Simulation summary

amorphous Al2O3 with 7.2 F per nm², C atom (bonded to 3 H and Al; one of 2 alike) of intact adsorbed AlMe2(OiPr), coverage 0.90 per nm²
functional: PBEsol ΔSCF on r2SCAN+rVV10 geometries
remark: not checked against measurements; one small patch, and a learned potential made the glass; the surface is metastable, as it has a lower form; a bond of the surface opens
C 1s binding energy shift relative to C bonded to 3 H and Al in gas-phase AlMe2(OiPr): -0.51 eV

clean (001)-oriented monoclinic HfO2 surface, C atom (in C5HF6O2; bonded to H and 2 C) of reacted hexafluoroacetylacetone (enol) (split into C5HF6O2 (on Hf and O) and H (on O)), 0.95 nm⁻² coverage
functional: PBEsol ΔSCF on r2SCAN+rVV10 geometries
remark: not checked against measurements; the surface is metastable, as it has a lower form; other products may be lower
ΔE_B(C 1s) relative to C bound to H and 2 C in gaseous H(hfac): -2.20 eV

nitrided SiO2 on 4H-SiC(11-20), C atom (bonded to 4 Si at 1.86 to 1.89 Å; 2.2 Å from the defect's centre; 6.8 Å into the 4H-SiC from the interface) at interstitial H (charge -1; 6.8 Å into the 4H-SiC from the interface) in a stack
functional: HSE06 ΔSCF
remark: atoms' shifts narrowly missed their lab check; one small model of the interface
C 1s BE shift vs. the same atom without the defect: -0.66 eV

clean (-111)-oriented monoclinic ZrO2 surface, C atom (in C2H6N; bonded to 3 H and N; C-N 1.43 Å) of reacted Zr(NMe2)4 (split into C6H18N3Zr (on O and Zr) and C2H6N (on Zr)), 0.75 nm⁻² coverage
functional: r2SCAN ΔSCF on r2SCAN+rVV10 geometries
remark: not checked against measurements; other products may be lower
shift in C 1s binding energy from C bonded to 3 H and N in gas-phase Zr(NMe2)4 (mean over 8 atoms): -0.54 eV
initial-state part of the C 1s shift (relative to C bonded to 3 H and N in gaseous Zr(NMe2)4, a mean over 8 such atoms): 0.80 eV
final-state (screening) component of the C 1s core-level shift relative to C bonded to 3 H and one N neighbour in gaseous tetrakis(dimethylamido)zirconium, averaged over 8 such atoms: -1.34 eV

clean Ru(0001) surface, C atom (bonded to O and 2 C, and to Ru of the surface; C-O 1.39 Å, C-C 1.46 to 1.51 Å, C-surface Ru 2.32 Å; one of 2 alike) of intact adsorbed Ru(acac)3, 0.63 nm⁻² coverage
functional: PBEsol ΔSCF on r2SCAN+rVV10 geometries
remark: not checked against measurements; partly dissociated, with a bond stretched by over 18%
work-function-corrected C 1s binding energy shift vs. C with 4 bonded H neighbours in CH4 vapour (Φ of the adsorbate-free surface added): -0.27 eV

fluorinated wurtzite ZnO(10-10) with 11.9 F per nm², C atom (bonded to 3 H and C) of intact adsorbed acetic acid, 0.75 nm⁻² coverage
functional: HSE06 ΔSCF on r2SCAN+rVV10 geometries
remark: not checked against measurements; the surface is metastable, as it has a lower form
chemical shift ΔE_b of the carbon 1s binding energy relative to carbon bonded to 3 hydrogen atoms and to carbon in AcOH vapour: 0.02 eV

Ir(111), with a quarter layer of O in fcc hollows (2×2), C atom (bonded to 3 H and C; one of 3 alike) of intact adsorbed dicobalt hexacarbonyl tert-butylacetylene, coverage 0.98 per nm²
functional: PBEsol ΔSCF on r2SCAN+rVV10 geometries
remark: not checked against measurements; at best metastable, as a reacted form is lower
core-level C 1s binding-energy shift (relative to C bonded to 3 H and C in gaseous CCTBA, after adding the adsorbate-free surface's work function): -1.08 eV

zinc-blende AsGa, C_As–As_Ga center, charge +1, atom: C with 1 As at 2.01 Å and 3 Ga at 2.12 Å, part of the defect
functional: r2SCAN ΔSCF
remark: such values missed their lab check; one k-point can split like atoms by about 0.3 eV
C 1s core-level binding energy shift relative to substitutional C on the As site in charge state -1: 1.31 eV
initial-state contribution to the C 1s core-level shift relative to substitutional C on the As site in charge state -1: 1.38 eV
core-hole screening contribution to the C 1s binding-energy shift with respect to substitutional C_As with charge -1: -0.07 eV

α-cristobalite SiO2(101) with 4.9 Q³ silanols/nm², C atom (in C6H18SbSi2Zn; bonded to 3 H and Si; one of 6 alike) of the adsorbed product of the step O-ZnCl* + Sb(SiMe3)3 → O-Zn(Sb(SiMe3)2)* + SiMe3Cl (earlier: ZnCl2 binds at O-H and loses Cl as HCl), 0.61 nm⁻² coverage
functional: r2SCAN ΔSCF on r2SCAN+rVV10 geometries
remark: not checked against measurements; the product may have lower forms; less sure, as electrons probably drifted into a level that the hole pulls down
core-level C 1s binding-energy shift (relative to C bonded to 3 H and Si in gaseous Sb(SiMe3)3): 0.09 eV
final-state (screening) part of the C 1s shift (relative to C bonded to 3 H and Si in gaseous Sb(SiMe3)3): -0.44 eV

OH-terminated anatase TiO2(001) (4.7 terminal OH nm⁻²), C atom (in C11H18OTi; bonded to 3 H and C; one of 5 alike) of the adsorbed product of the step O-H* + O-Ti(C5Me5)(OMe)2* → (O)2Ti(C5Me5)(OMe)* + MeOH (earlier: Ti(C5Me5)(OMe)3 binds at O-H and loses OMe as MeOH), 0.78 nm⁻² coverage
functional: HSE06 ΔSCF on r2SCAN+rVV10 geometries
remark: not checked against measurements; the real surface's full reconstruction is left out; the product may have lower forms
core-level C 1s binding-energy shift (relative to C bonded to 3 H and C in gaseous Ti(C5Me5)(OMe)3): 0.02 eV

hydroxylated β-Ga2O3(010) (5.8 terminal OH/nm², 5.8 bridging OH/nm²), C atom (in C8H26HfN4; bonded to 3 H and N; one of 8 alike) of reacted Hf(NMe2)4 (turned into C8H26HfN4 (with H2 from the slab, on O)), 0.73 nm⁻² coverage
functional: r2SCAN ΔSCF on r2SCAN+rVV10 geometries
remark: not checked against measurements; other products may be lower
carbon 1s core-electron binding-energy shift relative to C bonded to 3 H and N in gaseous Hf(NMe2)4, averaged over 8 such atoms: -0.09 eV
initial-state C 1s chemical shift relative to C bonded to 3 H and N in gaseous Hf(NMe2)4, averaged over 8 such sites: 0.78 eV
final-state (screening) contribution to the C 1s core-level shift relative to C bonded to 3 H and N in gaseous Hf(NMe2)4, a mean over 8 such atoms: -0.87 eV

clean Ta(110) surface, C atom (bonded to H, N and C, and to Ta of the surface; C-N 1.45 Å, C-C 1.50 Å, C-surface Ta 2.35 Å) of intact adsorbed pyridine, 0.81 nm⁻² coverage
functional: RPBE ΔSCF on r2SCAN+rVV10 geometries
remark: not checked against measurements
core-level C 1s binding-energy shift (relative to C bonded to H, N and C in gaseous pyridine, after adding the adsorbate-free surface's work function): -1.87 eV

AlN(0001) with 0.75 F per top-layer Al atom, C atom (in C2H5; bonded to 2 H and C, and to Al of the surface) of reacted ZnEt2 (split into C2H5Zn (on F) and C2H5 (on Al)), 1.00 nm⁻² coverage
functional: r2SCAN ΔSCF on r2SCAN+rVV10 geometries
remark: not checked against measurements; the slab has an unscreened polarization field; other products may be lower
C 1s BE shift from C bonded to 2 H, C and Zn in gaseous ZnEt2: -0.53 eV
initial-state C 1s shift relative to C bonded to 2 H, C and Zn in diethylzinc vapour: 0.53 eV
final-state (screening) part of the C 1s shift (relative to C bonded to 2 H, C and Zn in gaseous ZnEt2): -1.06 eV

a-Ta2O5 (4.7 OH/nm²), C atom (in C12H29N3Ta; bonded to 3 H and C; one of 7 alike) of the adsorbed product of the step O-H* + Ta(NtBu)(NEt2)3 → O-Ta(NtBu)(NEt2)2* + HNEt2, 0.79 nm⁻² coverage
functional: HSE06 ΔSCF on r2SCAN+rVV10 geometries
remark: not checked against measurements; one small patch, and a learned potential made the glass; the surface is metastable, as it has a lower form; the product may have lower forms
core-level C 1s binding-energy shift (relative to C bonded to 3 H and C in gaseous Ta(NtBu)(NEt2)3, C-C 1.53 Å): -0.91 eV

hydroxylated (0001) surface of hexagonal La2O3 with 10.0 OH groups per nm², C atom (in C5H7O2; bonded to O and 2 C; one of 2 alike) of reacted acetylacetone (enol) (split into C5H7O2 (on La) and H (on O)), 0.83 nm⁻² coverage
functional: HSE06 ΔSCF on r2SCAN+rVV10 geometries
remark: not checked against measurements; one of several forms of this termination; the surface is metastable, as it has a lower form; other products may be lower; a little less sure, as it converged slowly
ΔBE of C 1s with respect to C bonded to O and 2 C in isolated acetylacetone (C-O 1.25 Å, C-C 1.43 to 1.50 Å): -1.92 eV

fully NH-covered TiN(111), with NH on the N sites that continue the bulk lattice, C atom (bonded to 3 F and C; C-F 1.34 to 1.37 Å, C-C 1.49 Å) of intact adsorbed hexafluoroacetylacetone (enol), 1.08 nm⁻² coverage
functional: r2SCAN ΔSCF on r2SCAN+rVV10 geometries
remark: not checked against measurements; an idealized termination; a bond of the surface opens
core-level C 1s binding-energy shift (relative to C bonded to 3 F and C in gaseous Hhfac, 1.32, 1.34, 1.35 and 1.54 Å from its heavy neighbours, after adding the adsorbate-free surface's work function): -3.83 eV
initial-state part of the C 1s shift (relative to C bonded to 3 F and C in gaseous Hhfac, 1.32, 1.34, 1.35 and 1.54 Å from its heavy neighbours, after adding the adsorbate-free surface's work function): -2.05 eV
final-state (screening) part of the C 1s shift (relative to C bonded to 3 F and C in gaseous Hhfac, 1.32, 1.34, 1.35 and 1.54 Å from its heavy neighbours, after adding the adsorbate-free surface's work function): -1.78 eV

4H-SiC (space group P63mc), interstitial Pt, 4H polytype, charge -2, atom: C with 3 Si at 1.80 to 1.86 Å and 1 Pt at 2.04 Å, 2.0 Å from the defect
functional: HSE06 ΔSCF on r2SCAN geometries
remark: such values missed their lab check
C 1s core-level shift relative to the same site in the perfect crystal: -1.57 eV
C 1s BE shift referenced to the mean over C sites in the pristine host: -1.59 eV

p(2×1)-O/Mo(110) (0.5 ML, threefold hollow), C atom (bonded to H, 2 C and Ru; one of 4 alike) of intact adsorbed tricarbonyl(1,3-cyclohexadiene)ruthenium, 0.89 nm⁻² coverage
functional: r2SCAN ΔSCF on r2SCAN+rVV10 geometries
remark: not checked against measurements; a bond of the surface opens
core-level C 1s binding-energy shift (relative to C bonded to H, 2 C and Ru in gaseous Ru(chd)(CO)3, a mean over 4 such atoms, after adding the adsorbate-free surface's work function): -1.37 eV
initial-state part of the C 1s shift (relative to C bonded to H, 2 C and Ru in gaseous Ru(chd)(CO)3, a mean over 4 such atoms, after adding the adsorbate-free surface's work function): 0.90 eV
final-state (screening) part of the C 1s shift (relative to C bonded to H, 2 C and Ru in gaseous Ru(chd)(CO)3, a mean over 4 such atoms, after adding the adsorbate-free surface's work function): -2.27 eV

a-Si3N4 surface at coverages of 4.3 nm⁻² for NH2 and 4.3 nm⁻² for NH, C atom (bonded to 3 H and N; one of 8 alike) of intact adsorbed Ti(NMe2)4, 0.86 nm⁻² coverage
functional: PBEsol ΔSCF on r2SCAN+rVV10 geometries
remark: not checked against measurements; one small patch, and a learned potential made the glass; the surface is metastable, as it has a lower form; partly dissociated, with a bond stretched by over 18%; a bond of the surface opens
C 1s core-level shift referenced to C with 3 H neighbours and one N neighbour in Ti(NMe2)4 vapour, averaged over 8 such atoms: -0.87 eV

gaseous diethylamine (HNEt2), C atom (bonded to 3 H and C; one of 2 alike), isolated-molecule calculation
functional: CCSD(T) with a fixed core hole on r2SCAN+rVV10 geometries
C 1s core-level shift with respect to C bound to 4 H atoms in gaseous CH4: -0.28 eV

a-InGaZnO4 (6.9 OH/nm²), C atom (in C6H17HfN2O; bonded to 3 H and N; C-N 1.45 Å) of the adsorbed product of the step O-Hf(NEtMe)3* + H2O → O-Hf(NEtMe)2(OH)* + HNEtMe (earlier: Hf(NEtMe)4 binds at O-H and loses NEtMe as HNEtMe), 0.86 nm⁻² coverage
functional: HSE06 ΔSCF on r2SCAN+rVV10 geometries
remark: not checked against measurements; one small patch, and a learned potential made the glass; the surface is metastable, as it has a lower form; the product may have lower forms
C 1s CLS referenced to C bonded to 3 H and N in free Hf(NMeEt)4, average of 4 like atoms: -1.00 eV

diamond (C), Be_C–Be_C center, charge -2, atom: C with 3 C at 1.51 to 1.53 Å and 1 Be at 1.60 Å, 1.6 Å from the defect
functional: PBEsol ΔSCF on r2SCAN geometries
remark: such values missed their lab check; one k-point can split like atoms by about 0.3 eV
C 1s binding energy shift with respect to the pristine bulk: -3.61 eV

Ge(100)-(2×1) with two H atoms per dimer, one at each end, C atom (in C9H24HfN3; bonded to 3 H and N; one of 3 alike) of the adsorbed product of the step Ge-H* + Hf(NEtMe)4 → Ge-Hf(NEtMe)3* + HNEtMe, 0.78 nm⁻² coverage
functional: PBEsol ΔSCF on r2SCAN+rVV10 geometries
remark: not checked against measurements; the product may have lower forms
C 1s CLS referenced to C bonded to 3 H and N in free Hf(NMeEt)4, average of 4 like atoms: -0.70 eV

clean W(110) surface, C atom (bonded to 2 H, N and C, and to W of the surface) of intact adsorbed Hf(NEtMe)4, 0.67 nm⁻² coverage
functional: PBEsol ΔSCF on r2SCAN+rVV10 geometries
remark: not checked against measurements
core-level C 1s binding-energy shift (relative to C bonded to 2 H, N and C in gaseous Hf(NEtMe)4, after adding the adsorbate-free surface's work function): -0.34 eV

bare Co(0001), C atom (bonded to 2 H, C and Al; C-C 1.53 Å, C-Al 1.98 Å) of intact adsorbed AlEt3, coverage 1.19 per nm²
functional: RPBE ΔSCF on r2SCAN+rVV10 geometries
remark: not checked against measurements; partly dissociated, with a bond stretched by over 18%; at best metastable, as a reacted form is lower
core-level C 1s binding-energy shift (relative to C bonded to 2 H, C and Al in gaseous AlEt3, after adding the adsorbate-free surface's work function): -1.12 eV

clean Ni(111) surface, C atom (in C5MoO5; bonded to O and Mo; one of 2 alike) of reacted Mo(CO)6 (split into C5MoO5 (on Ni) and CO (on Ni)), 1.20 nm⁻² coverage
functional: RPBE ΔSCF on r2SCAN+rVV10 geometries
remark: not checked against measurements; other products may be lower
C 1s core-level shift (work function of the adsorbate-free surface added) with respect to C bound to O and Mo in gaseous molybdenum hexacarbonyl: -2.77 eV

chlorine-passivated Si0.5Ge0.5(100)-2×1 surface (one Cl on each dimer atom), C atom (in C5H5Mg; bonded to H, 2 C and Mg; one of 5 alike) of reacted MgCp2 (turned into C10H10ClMg (with Cl from the slab, on Cl and Si)), 0.82 nm⁻² coverage
functional: HSE06 ΔSCF on r2SCAN+rVV10 geometries
remark: not checked against measurements; one random arrangement of the alloy; other products may be lower
C 1s binding energy shift relative to C bonded to H, 2 C and Mg in gas-phase MgCp2: -0.60 eV

clean Cu(111) surface, C atom (bonded to O and 2 Co; one of 2 alike) of intact adsorbed Co2(CO)8, 1.14 nm⁻² coverage
functional: PBEsol ΔSCF on r2SCAN+rVV10 geometries
remark: not checked against measurements; at best metastable, as a reacted form is lower
ΔBE(C 1s) vs. C bonded to O and 2 Co in Co2(CO)8(g) (adsorbate-free surface work function added): -2.43 eV

bare zinc-blende ZnS(110), C atom (bonded to 2 C and N) of intact adsorbed aniline, 0.82 nm⁻² coverage
functional: PBEsol ΔSCF on r2SCAN+rVV10 geometries
remark: not checked against measurements
C 1s core-level shift (CLS) referenced to C bonded to N and 2 C atoms in gas-phase PhNH2: -0.06 eV

(2×1)-reconstructed Si(100) surface with one Si–NH2 and one Si–H per dimer, all Si–NH2 on the same side of the row, C atom (bonded to 3 H and C; one of 2 alike) of intact adsorbed AlMe2(OiPr), 0.85 nm⁻² coverage
functional: HSE06 ΔSCF on r2SCAN+rVV10 geometries
remark: not checked against measurements
C 1s XPS chemical shift vs. C bonded to 3 H and one C in gaseous Me2Al(OiPr): -1.50 eV

bare cubic TaN(100), distorted, C atom (bonded to 3 H and Al) of intact adsorbed AlMe2(OiPr), coverage 0.65 per nm²
functional: r2SCAN ΔSCF on r2SCAN+rVV10 geometries
remark: not checked against measurements; the thin slab distorts; the surface is metastable, as it has a lower form; the slab is probably too thin, so it may be 0.4 eV off; the hole is probably overscreened in this small cell
C 1s CLS (reference: C bonded to 3 H and Al in gas-phase Al(CH3)2(OiPr), work function φ of the adsorbate-free surface added): -1.49 eV
final-state (screening) part of the C 1s shift (relative to C bonded to 3 H and Al in gaseous AlMe2(OiPr), after adding the adsorbate-free surface's work function): -1.54 eV

hydroxylated rutile SnO2(110) with surface densities of 4.7 terminal and 4.7 bridging OH per nm², C atom (in C4H10Ga; bonded to 3 H and C; one of 2 alike) of the adsorbed product of the step O-H* + GaEt3 → O-GaEt2* + C2H6, 0.78 nm⁻² coverage
functional: r2SCAN ΔSCF on r2SCAN+rVV10 geometries
remark: not checked against measurements; the product may have lower forms
C 1s binding energy shift relative to C bonded to 3 H and C in gas-phase GaEt3: -0.83 eV
initial-state part of the C 1s shift (relative to C bonded to 3 H and C in gaseous GaEt3): 0.15 eV
final-state (screening) part of the C 1s shift relative to C bonded to 3 H and C in gaseous GaEt3: -0.98 eV